Q: What does r2SCAN meta-GGA give for Cd2TiNbO6 (space group R-3)?
A: The calculated band gap is 2.2 eV.

Q: What does HSE06 hybrid DFT give for K3Ga3Sn12Ge8 (space group Pm-3n, No. 223)?
A: The calculated band gap is 1.3 eV.